DFT results

formula, space group, case, theory, remark, result
BaCa2Pb, Cmcm, -, MACE-MPA-0 (machine-learned potential), doubtful: it relaxed to a cell whose proportions differ from the given one's by over 8%, bulk modulus B 23 GPa
CuGaSi2O6, R3, at 20 GPa, GLLB-SC, -, conduction-band effective mass 0.42 m_0
Lu4Sb2BiAs, R3m, R3m order with 30% unlike pairs, r2SCAN, -, average volume per atom 27.0 A^3/atom
Ag2ZnSiSe2Te2, C2, -, HSE06, -, average volume per atom 27.1 A^3/atom
Ga4Al3InAs6Sb2, Cm, -, HSE06, -, minimum distance from Sb to its nearest neighbors 2.588 Å; longest center-to-vertex distance in the Sb coordination polyhedron 2.709 Å
Rh3CuAl2, P3m1, -, mBEEF, -, mean density of states in a window of roughly ±0.2 eV centred on E_F 0.472 states/eV per atom
Hg5S2Te3, I-4m2, -, PET-OMat-S (machine-learned potential), -, lowest optical phonon frequency at Γ (imaginary shown as negative) 13.96 cm^-1
Ca4As2ClI, R-3m, -, PBE0, -, calculated band gap E_g 2.97 eV
Ir2Pt2Ni3Al7, P4/mmm, -, PBEsol, without LO-TO splitting, highest-frequency Γ mode without LO–TO splitting 413 cm^-1
Ru6Rh4CuNi, P3m1, -, r2SCAN, -, mean density of states in a window of roughly ±0.4 eV centred on E_F 1.097 states/eV per atom
zinc dichloride, -, nanosheet, MACE-MPA-0 (machine-learned potential), -, average in-plane Young's modulus Y_2D 14.46 N/m
BaYAlO4, I4mm, -, PBEsol, -, volumetric mass density 5.788 g/cc; avg. NN distance r_NN 2.028 Å; unit-cell parameter a 3.690 Å; c-axis length 13.37 Å; mean Y-site bond distance (CN = 9) 2.508 Å